C diffusion along the coherent interface of Cu(111) with two sheets of h-BN, 1:1 surface unit cells, twist angle 0°, in-plane strain in BN of 0.7% and 0.7% by r2SCAN+rVV10 (remark: the same calculation in r2SCAN missed its lab check; an idealized interface) => migration barrier of the interstitial C (along [-101]) 0.31 eV, migration barrier of the interstitial C (along [1-21]) 0.31 eV
surface reaction Ni(CH2CHCH2)* + O* ⟶ Ni(CH2CHCH)* + OH* on the Ni(111) slab by harmonic transition-state theory on optB88-vdW//rev-vdW-DF2 (remark: the same calculation in rev-vdW-DF2 missed its lab check on barriers) => log10 of the forward rate constant in s⁻¹ (200 °C, per site at unit coverages) -1.3, log10 of the forward rate constant in s⁻¹ (300 °C, per site at unit coverages) 1.0, log10 of the forward rate constant in s⁻¹ (400 °C, per site at unit coverages) 2.6, log10 of the backward rate constant in s⁻¹ (300 °C, per site at unit coverages) 4.0
low-cristobalite SiO2(101) surface with 4.9 Cl per 100 Å², etch step (*O)3SiCl + HCl(g) + H2O(g) → (*O)2SiCl2 + *OH + H2O(g) (HCl breaking the Si-O back bond, with H2O as the proton's relay), cell area 1.63 nm² by HSE06-D3(BJ)//r2SCAN+rVV10 => computed gap of the thin slab with its surface states (before the step) 7.76 eV, highest occupied level of the slab (before the step, relative to vacuum) -9.28 eV, lowest unoccupied level of the slab (before the step, relative to vacuum) -1.51 eV, computed gap of the thin slab with its surface states (at the transition state) 6.61 eV, computed gap of the thin slab with its surface states (after the step, with any gaseous product gone) 7.55 eV, highest occupied level of the slab (after the step, with any gaseous product gone, relative to vacuum) -8.99 eV
reaction Rh(MeCp)(chd)* → Rh(cyclo[C(CH2)CHCHCHCH])(chd)* + H* on Rh(211) precovered with 1.7 (MeCp) per nm², 1.78 nm² cell, chd: 1,3-cyclohexadiene by harmonic transition-state theory on r2SCAN+rVV10//rev-vdW-DF2 (remark: the same calculation in rev-vdW-DF2 missed its lab check on clean surfaces' barriers; an adsorbed state may be short-lived; the layer has a lower arrangement that the search missed; the slab's lower magnetic state isn't used; may be too fast, as any rise to the separated fragments isn't counted) => log10 of the forward rate constant in s⁻¹ (200 °C) 7.5, log10 of the forward rate constant in s⁻¹ (300 °C) 8.4, log10 of the forward rate constant in s⁻¹ (400 °C) 9.1
tetragonal strontium titanate (I4/mcm), Au-on-Ti substitution, spin-polarized, total moment 0 μB at charge state +1 and 1 μB at charge state 0 by HISS (remark: one charge is never the lowest (negative U); depends on the cell's size; may include a distortion of the host itself; such values missed their lab check) => vertical emission energy if radiative (electron capture at charge +1) 0.18 eV, vertical photoionization energy (electron release from charge 0) 3.21 eV, vertical emission energy if radiative (hole capture at charge 0) 0.84 eV, vertical photoionization energy (hole release from charge +1) 3.88 eV
shorted metal-insulator-metal capacitor with RuAl(110) electrodes and a wurtzite AlN(0001) dielectric, 8 cation planes thick, CsCl-type RuAl strained to fit the film, abrupt single-domain model, polarized from bottom to top, with one N vacancy in the outermost layer at the bottom interface, one per 83 Å², neutral cell by LDA on r2SCAN+rVV10 geometries (remark: not checked against measurements; the electrode is strained by up to 6.2%; an electrode reconstructed) => vacancy formation energy (relative to N2 at 0 K, uncorrected) 2.53 eV
hydroxylated alpha-Al2O3 (0001) carrying 15.3 × 10¹⁴ bridging OH/cm², band of the O-H stretch of hydrogen-bonded OH bonded to two Al and Hf (2 modes per cell) at the reacting site before the step O-H* + O-Hf(OH)3* → (O)2Hf(OH)2* + H2O (earlier: HfCl4 binds at O-H and loses Cl as HCl, then H2O replaces the grafted group's Cl with OH, releasing HCl (three times)), 1.4 nm² surface cell by PBEsol => mean length of the stretching bonds 0.999 Å
the reaction Pt(CH3)3(Cp)* → Pt(CH3)2(Cp)* + CH3* on Si-terminated PtSi(011) (axes b < a < c) precovered with 3.8 CH3 per nm², 1.58 nm² cell by rev-vdW-DF2 (remark: this method missed its lab check on clean surfaces' barriers; the saddle is mainly another motion than the bond's breaking) => activation barrier from the adsorbed reactant 0.81 eV, energy of the transition state relative to the gas-phase reactant -0.76 eV